Computed values

When Mg2CdAsP [Pmm2] (1 + 1 superlattice) is calculated with DFT (PBEsol), the mean distance from P to its 7 nearest neighbours is 2.699 Å.